With a mean-field microkinetic model on rev-vdW-DF2 (worse than guessing on published processes), we obtain for thermal ALD of Rh on Rh(100) from Rh(EtCp)(chd), then H2O (doses: 10 Pa for 2 s then 100 Pa for 10 s, with 5 s purges, chd: 1,3-cyclohexadiene) (remark: this model missed its lab check; the model has no sink for the precursor's carbon, so any that stays limits growth; saturation is unsure, as dense layers rebuild the surface; rests on which adsorbates are assumed to crowd each other; the precursor may go on decomposing, so the real window may end far lower; the film may be impure) a lower limit of the ALD temperature window (scanned from 50 to 400 °C) of 225 °C. Calculations on thermal ALD of CoSi2 on Co/Si-terminated CoSi2(110) from CoCl2, then SiH4, then H2 (doses: 10 Pa for 2 s then 100 Pa for 10 s then 100 Pa for 10 s, with 5 s purges) with a mean-field microkinetic model on RPBE//rev-vdW-DF2 (worse than guessing on published processes) (remark: this model missed its lab check; growth may be false or begin too cold, as the functionals may put it too far downhill; growth from the precursor alone may be false; a dose's limit may be the assumed depth at some temperatures) yield a lower limit of the ALD temperature window (scanned from 50 to 400 °C) of 50 °C and an upper temperature limit of the ALD window (scanned from 50 to 400 °C) of 400 °C. Calculations on thermal ALD of MoSi$_{2}$ on Mo/Si-terminated tetragonal MoSi$_{2}$(110) from MoCl$_{4}$, then Si$_{2}$H$_{6}$ (doses: 10 Pa for 2 s then 100 Pa for 10 s, with 5 s purges) with a mean-field microkinetic model on optB88-vdW//rev-vdW-DF2 (worse than guessing on published processes) (remark: this model missed its lab check; a dose's limit may be the assumed depth at some temperatures) yield a lower limit of the ALD temperature window (scanned from 50 to 400 °C) of 175 °C and an upper temperature limit of the ALD window (scanned from 50 to 400 °C) of 400 °C. Calculations on Ni growth on Ni(111) by thermal ALD with Ni(iPr-dad)2, O$_{2}$ and CH$_{3}$OH pulses, in that order (doses: 10 Pa for 2 s then 100 Pa for 10 s then 100 Pa for 10 s, with 5 s purges, iPr-dad: 1,4-diisopropyl-1,4-diazabutadiene) with a mean-field microkinetic model on rev-vdW-DF2 (worse than guessing on published processes) (remark: this model missed its lab check; may miss an oxide, with no Hubbard U; the model has no sink for the precursor's carbon, so any that stays limits growth; saturation is unsure, as dense layers rebuild the surface; rests on which adsorbates are assumed to crowd each other; the precursor may go on decomposing, so the real window may end far lower; the film may be impure) yield a lower limit of the ALD temperature window (scanned from 50 to 400 °C) of 225 °C. Calculations on thermal Co ALD on Co(0001) with Co(iPr-amd)2 as the precursor and H$_{2}$O as the co-reactant (doses: 10 Pa for 2 s then 100 Pa for 10 s, with 5 s purges, iPr-amd: N,N'-diisopropylacetamidinate) with a mean-field microkinetic model on rev-vdW-DF2 (worse than guessing on published processes) (remark: this model missed its lab check; may miss an oxide, with no Hubbard U; the precursor already loosens a ligand as it lands; the model has no sink for the precursor's carbon, so any that stays limits growth; saturation is unsure, as dense layers rebuild the surface; rests on which adsorbates are assumed to crowd each other; the precursor may go on decomposing, so the real window may end far lower; the film may be impure) yield a lower limit of the ALD temperature window (scanned from 50 to 400 °C) of 350 °C. Calculations on the thermal ALD cycle Ir(CH$_{2}$CHCH$_{2}$)(CO)$_{3}$ / purge / O$_{3}$ / purge for Ir on Ir(211) (doses: 10 Pa for 2 s then 100 Pa for 10 s, with 5 s purges) with a mean-field microkinetic model on rev-vdW-DF2 (worse than guessing on published processes) (remark: this model missed its lab check; every site acts as a step edge in the model; the precursor already loosens a ligand as it lands; the model has no sink for the precursor's carbon, so any that stays limits growth; crowding rests on a rough rule; saturation is unsure, as dense layers rebuild the surface; rests on which adsorbates are assumed to crowd each other; the precursor may go on decomposing, so the real window may end far lower; near this end, growth that counts as self-limited may still rise with the dose; near this end, the cycles swing, perhaps falsely, and their mean is taken) yield a lower limit of the ALD temperature window (scanned from 50 to 400 °C) of 225 °C. With a mean-field microkinetic model on rev-vdW-DF2 (worse than guessing on published processes), we obtain for thermal ALD of TiSi2 on Si-terminated C49-TiSi2(021) (axes a < c < b) from TiF4, then Si3H8 (doses: 10 Pa for 2 s then 100 Pa for 10 s, with 5 s purges) (remark: this model missed its lab check; some by-products' volatility is assumed; a dose's limit may be the assumed depth at some temperatures) a lower limit of the ALD temperature window (scanned from 50 to 400 °C) of 200 °C and an upper temperature limit of the ALD window (scanned from 50 to 400 °C) of 400 °C.